Calculations on Zr(NEtMe)4 adsorbed on fluorinated α-Al2O3(0001), with 15.3 bridging F per nm² (molecular adsorbate, areal density 0.73 nm⁻²) with r2SCAN+rVV10 (remark: not checked against measurements) yield an E_ads (negative for stable adsorption) of -0.71 eV. Calculations on aniline adsorbed on Ru(0001), with a quarter layer of O in hcp hollows (2×2) (1.01 nm² cell) with transition-state theory on rev-vdW-DF2//r2SCAN+rVV10 (remark: not checked against measurements) yield an Arrhenius parameter Ea of molecular desorption at 250 °C of 1.42 eV, a log10 k_des (k_des in s⁻¹) for desorption of the intact molecule at 150 °C of 0.9, a log10 k_des (k_des in s⁻¹) for desorption of the intact molecule at 250 °C of 4.2, a log10 k_des (k_des in s⁻¹) for desorption of the intact molecule at 350 °C of 6.4 and a log10 k_des (k_des in s⁻¹) for desorption of the intact molecule at 450 °C of 7.9. With r2SCAN + Kubo-Greenwood on PBEsol geometries, we obtain for randomly distributed O interstitials in cubic Rh [Fm-3m] (N_defects/N_sites = 2.9/100, static ions, directional average) (remark: not checked against measurements) a residual (zero-temperature) resistivity of 10.6 μΩ cm and a residual electrical resistivity normalized by defect concentration of 3.7 μΩ cm per % of sites. Calculations on SiI4 adsorbed on the Si-terminated (112) surface of tetragonal WSi2 with optB88-vdW//rev-vdW-DF2 (remark: the same calculation in rev-vdW-DF2 missed its lab check; a pose with a barely broken bond is lower; some starts fell apart, so it may be short-lived) yield an adsorption energy (negative values indicate binding) of -0.93 eV and a formation energy referenced to gas-phase HI, SiH4 and H2 of -3.67 eV. With r2SCAN+rVV10, we obtain for the reaction GeH3SiH3(g) → GeH2SiH3* + H* (dissociative adsorption) at two neighbouring rebonded atoms at a step's foot (bare Si and bare Si) on Si(001)-(2×1):H surface with SB steps of the rebonded type, bare only at the reaction site (in-plane supercell area 4.73 nm²) a formed Ge-Si bond length in the final state (FS) of 2.38 Å and a formed H-Si bond length in the final state (FS) of 1.49 Å. With r2SCAN-D4//ωB97X-D3(BJ), we obtain for the reaction SOI2(g) → SOI(g) + I(g) (remark: not checked against measurements) a bond strength (BDE, 0 K) of 1.11 eV. Calculations on Mn_6 cluster on α-cristobalite SiO2(101) with 4.9 single silanols per nm² (most stable horizontal arrangement) with r2SCAN+rVV10 (remark: may include a change of the surface itself; the flat form may be barely stable, or a saddle; the flat form isn't level) yield a shortest Mn-Mn distance in the cluster of 2.59 Å, a distance to the nearest surface O atom of 2.25 Å, a net Bader charge of the cluster of 0.61 e, a cluster net spin magnetic moment from Hirshfeld analysis of 0.2 μ_B and an energy to detach the cluster from the support with its shape held frozen (positive if bound) of 1.38 eV. With ωB97M-V//r2SCAN+rVV10, we obtain for the etch reaction ZnF2(s) + Hhfac(g) → ZnF(hfac)(g) + HF(g) of crystalline ZnF2 [P42/mnm] (remark: only r2SCAN+rVV10 has a lab check's verdict) an overall reaction energy per removed atom of 2.19 eV. With r2SCAN+rVV10, we obtain for the reaction [C4H9S]* + AlMe2(OiPr) → Me* + [C4H9S]AlMe(OiPr) (AlMe2(OiPr) = isopropoxodimethylaluminium) at a full inhibitor layer of butanethiol (bound by BuSH → C4H9S* + ½ H2; 6.1 per nm²), less one molecule per cell, on pristine Cu(111) (in-plane cell area 1.48 nm²) (remark: not checked against measurements) an adsorbed-product state energy with respect to the isolated reactants of 0.05 eV. Calculations on an O atom (neighbours Ga at 1.84 Å (which has 4 O), Zn at 1.94 Å (4 O), In at 2.03 Å (6 O)) in amorphous phase of In-Ga-Zn-O with 2:1:1 cation stoichiometry (quenched sample no. 3, free of defects, convolved with a 1 eV broadening function, energies calibrated on the observed peak of ZnO) with LAK with a full core hole on r2SCAN geometries (remark: not checked against measurements; a learned potential made the glass) yield an O K-edge XAS peak cross-section (1st of 2 peaks) of 0.85 Mb and a cross section at the 2nd of 2 maxima in the O K-edge NEXAFS of 0.95 Mb. With optB88-vdW//rev-vdW-DF2, we obtain for the formation of Al(CH3CH(CH2)CH3)2Br* and ScBr2* from Al(CH3CH(CH2)CH3)2* and ScBr3* on the Al/Sc termination of Al3Sc(111) (remark: this method puts whole depositions too far uphill) an energy change of the surface reaction, each species adsorbed on its own of 0.84 eV. Calculations on the S + Hf system (two neutral atoms in free space) (lowest-lying state found, central collision (b = 0), energy in the centre-of-mass frame) with scalar-relativistic MP2 (remark: not checked against measurements; lacks spin-orbit coupling, which matters here; less sure, as one determinant describes the pair poorly) yield a turning-point distance for a collision energy of 100 eV of 1.042 Å.